First-principles data

Q: What does DFT (PBEsol) give for a neutral S monovacancy (VS) (site 4 of 5) in a sheet of W3Mo2S10 (30-atom cell)?
A: The electron affinity is 4.7 eV.

Q: What does rVV10 give for an atomically thin sheet of HfZrSnS6 in R3, no. 146 (2 layers)?
A: The electron affinity is 6.1 eV.

Task: estimate the HSE12 result for the (11-20) surface of CuHfNS in R-3m (5.4 Å film).
Answer: electron affinity 4.0 eV

Task: estimate the r2SCAN+rVV10 result for CoAsTe(001) surface in P2_13, no. 198 (11.8 Å film).
Answer: electron affinity 4.6 eV

Q: What does r2SCAN+rVV10 give for a sheet of ZnMoF6?
A: The electron affinity is 6.0 eV.

Q: What does optPBE-vdW give for AuInTe2(001) surface in I-42m, no. 121 (6.9 Å film)?
A: The electron affinity is 4.3 eV.

Q: What does DFT (LDA) give for LiAlO2(110) surface in I4_1/amd, no. 141 (5.5 Å film)?
A: The electron affinity is 2.4 eV.

Task: estimate the DFT (r2SCAN) result for a sheet of MgCd2Cl6.
Answer: electron affinity 3.5 eV